| compound | case | functional | remark | result |
|---|---|---|---|---|
| protonolysis reaction Si(OCH<sub>3</sub>)<sub>4</sub>(g) + HCl(g) → SiCl(OCH<sub>3</sub>)<sub>3</sub>(g) + CH<sub>3</sub>OH(g) | - | ωB97X-D3(BJ) | - | ΔS<sub>r</sub>(T = 298 K, P = 1 bar) 19.5 J/(mol K); ZPE contribution to the enthalpy of reaction 9.5 kJ mol⁻¹ |
| Cu(iPr-amd) + Cl → Cu(CH<sub>3</sub>CH(CH<sub>2</sub>)NC(CH<sub>3</sub>)NCH(CH<sub>3</sub>)CH<sub>3</sub>) + HCl (gas-phase abstraction) | iPr-amd: N,N'-diisopropylacetamidinate | ωB97X-D3(BJ) | - | ΔS<sub>r</sub>(T = 298 K, P = 1 bar) 16.7 J/(mol K) |
| gas-phase reaction Pd(PF3)4 → Pd(PF3)3 + PF3 | - | PBE0-D3(BJ) | not checked against measurements | reaction entropy change at 298 K, 1 bar 193 J/(mol K) |
| bimolecular gas-phase abstraction step GeH<sub>3</sub> + Al(CH<sub>3</sub>)<sub>2</sub>Cl → GeH<sub>3</sub>Cl + Al(CH<sub>3</sub>)<sub>2</sub> | - | ωB97X-D3(BJ) | - | ΔS<sub>r</sub>(T = 298 K, P = 1 bar) -4.2 J/(mol K); ZPE contribution to the enthalpy of reaction 4.8 kJ mol⁻¹ |
| the gas-phase ligand exchange TiF4 + TiCl4 → TiClF3 + TiCl3F | - | ωB97X-D3(BJ) | - | ΔS<sub>r</sub>(T = 298 K, P = 1 bar) 23.6 J/(mol K); ZPE contribution to the enthalpy of reaction 0.2 kJ mol⁻¹ |
| oxidative addition reaction IrCl3 + CH3OH → IrH(CH3O)Cl3 in the gas phase | - | ωB97X-D3(BJ) | - | ΔS<sub>r</sub>(T = 298 K, P = 1 bar) -164.8 J/(mol K); ZPE contribution to the enthalpy of reaction -2.4 kJ mol⁻¹ |
| gas-phase exchange Ru(CH<sub>2</sub>CHCH<sub>2</sub>)<sub>2</sub>(cod) + Si<sub>2</sub>H<sub>6</sub> = RuH(CH<sub>2</sub>CHCH<sub>2</sub>)(cod) + CH<sub>2</sub>CHCH<sub>2</sub>SiH<sub>2</sub>SiH<sub>3</sub> | cod: 1,5-cyclooctadiene | ωB97X-D3(BJ) | - | ΔS<sub>r</sub>(T = 298 K, P = 1 bar) 74.3 J/(mol K); ZPE contribution to the enthalpy of reaction -9.3 kJ mol⁻¹ |
| the gas-phase protolysis Pt(CH3)I(CO)2 + HI → PtI2(CO)2 + CH4 | - | ωB97X-D3(BJ) | - | ΔS<sub>r</sub>(T = 298 K, P = 1 bar) -21.3 J/(mol K); ZPE contribution to the enthalpy of reaction 8.3 kJ mol⁻¹ |
| protonolysis reaction NbF<sub>5</sub>(g) + HBr(g) → NbBrF<sub>4</sub>(g) + HF(g) | - | ωB97X-D3(BJ) | - | ΔS<sub>r</sub>(T = 298 K, P = 1 bar) 5.3 J/(mol K); ZPE contribution to the enthalpy of reaction 4.8 kJ mol⁻¹ |
| vapor-phase conversion of SiH<sub>2</sub>ClCH<sub>2</sub>CH<sub>3</sub> and Zn(C<sub>2</sub>H<sub>5</sub>)<sub>2</sub> into SiH<sub>2</sub>(CH<sub>2</sub>CH<sub>3</sub>)<sub>2</sub> and Zn(C<sub>2</sub>H<sub>5</sub>)Cl by exchange of ligands | - | ωB97X-D3(BJ) | - | ΔS<sub>r</sub>(T = 298 K, P = 1 bar) -17.5 J/(mol K); ZPE contribution to the enthalpy of reaction 2.8 kJ mol⁻¹ |
| gas-phase reaction [LiMe]2 → 2 LiMe | - | PBE0-D3(BJ) | - | reaction entropy change at 298 K, 1 bar 113 J/(mol K) |
| gas-phase oxidative addition Pt(CH3)2(cod) + Cl2 → Pt(CH3)2(cod)Cl2 | cod: 1,5-cyclooctadiene | ωB97X-D3(BJ) | a species has a lower, rearranged form; a species has a lower isomer | ΔS<sub>r</sub>(T = 298 K, P = 1 bar) -162.0 J/(mol K); ZPE contribution to the enthalpy of reaction 14.0 kJ mol⁻¹ |
| the gas-phase ligand exchange TaF5 + GeH4 → TaHF4 + GeH3F | - | ωB97X-D3(BJ) | - | ΔS<sub>r</sub>(T = 298 K, P = 1 bar) 24.8 J/(mol K); ZPE contribution to the enthalpy of reaction 2.5 kJ mol⁻¹ |
| silyl-transfer reaction ZnCl<sub>2</sub> + Si<sub>2</sub>Cl<sub>6</sub> → Zn(SiCl<sub>3</sub>)Cl + SiCl<sub>4</sub> in the gas phase | - | ωB97X-D3(BJ) | - | ΔS<sub>r</sub>(T = 298 K, P = 1 bar) 11.6 J/(mol K); ZPE contribution to the enthalpy of reaction 0.4 kJ mol⁻¹ |
| the gas-phase protolysis Ta(CH3O)2F3 + CH3OH → Ta(CH3O)3F2 + HF | - | ωB97X-D3(BJ) | - | ΔS<sub>r</sub>(T = 298 K, P = 1 bar) -20.9 J/(mol K); ZPE contribution to the enthalpy of reaction -5.9 kJ mol⁻¹ |
| the gas-phase oxidative addition Ru(C6H6) + GeH4 → RuH(C6H6)(GeH3) | - | ωB97X-D3(BJ) (ωB97X-V for some structures) | - | ΔS<sub>r</sub>(T = 298 K, P = 1 bar) -134.2 J/(mol K); ZPE contribution to the enthalpy of reaction 8.7 kJ mol⁻¹ |
| Cu(iPr-amd) + NH<sub>2</sub> → Cu(CH<sub>3</sub>CH(CH<sub>3</sub>)NC(CH<sub>2</sub>)NCH(CH<sub>3</sub>)CH<sub>3</sub>) + NH<sub>3</sub> in the gas phase | iPr-amd: N,N'-diisopropylacetamidinate | ωB97X-D3(BJ) | - | ΔS<sub>r</sub>(T = 298 K, P = 1 bar) -1.8 J/(mol K); ZPE contribution to the enthalpy of reaction 3.7 kJ mol⁻¹ |
| the gas-phase reaction Hf(CF3)(OMe)3 → Hf(OMe)3 + CF3 | - | PBE0-D3(BJ) | not checked against measurements | reaction entropy change at 298 K, 1 bar 189 J/(mol K) |
| gas-phase oxidative addition Ir(MeCp) + GeH4 → IrH(GeH3)(MeCp) | - | ωB97X-D3(BJ) | - | ΔS<sub>r</sub>(T = 298 K, P = 1 bar) -155.3 J/(mol K); ZPE contribution to the enthalpy of reaction 8.3 kJ mol⁻¹ |
| the gas-phase ligand exchange Mo(CH2CHCH2)Cp(CO)2 + AlI3 → MoCpI(CO)2 + Al(CH2CHCH2)I2 | - | ωB97X-D3(BJ) | - | ΔS<sub>r</sub>(T = 298 K, P = 1 bar) 44.9 J/(mol K); ZPE contribution to the enthalpy of reaction -6.5 kJ mol⁻¹ |
| oxidative addition reaction Ni(CO)<sub>3</sub> + PH<sub>3</sub> → NiH(PH<sub>2</sub>)(CO)<sub>3</sub> in the gas phase | - | ωB97X-D3(BJ) | a species has a lower, rearranged form | ΔS<sub>r</sub>(T = 298 K, P = 1 bar) -141.5 J/(mol K); ZPE contribution to the enthalpy of reaction 5.6 kJ mol⁻¹ |
| gas-phase reaction MoCp2 + SiH3NHSiH3 → MoH(N(SiH3)2)Cp2 | second reactant: a molecular model of an imide bridge; surface modeled: silicon nitride | ωB97X-D3(BJ) | - | ΔS<sub>r</sub>(T = 298 K, P = 1 bar) -219.4 J/(mol K); ZPE contribution to the enthalpy of reaction 11.0 kJ mol⁻¹ |
| the gas-phase oxidative addition Ir(Me-amd)(CO)2 + SiH2Cl2 → Ir(Me-amd)(SiH2Cl)Cl(CO)2 | Me-amd: N,N'-dimethylacetamidinate | ωB97X-D3(BJ) | the path may end in a higher isomer of the product | ΔS<sub>r</sub>(T = 298 K, P = 1 bar) -187.1 J/(mol K); ZPE contribution to the enthalpy of reaction 5.6 kJ mol⁻¹ |
| the gas-phase ligand exchange MoOCl4 + In(CH3)3 → MoO(CH3)Cl3 + In(CH3)2Cl | - | ωB97X-D3(BJ) | - | ΔS<sub>r</sub>(T = 298 K, P = 1 bar) 0.1 J/(mol K); ZPE contribution to the enthalpy of reaction 6.1 kJ mol⁻¹ |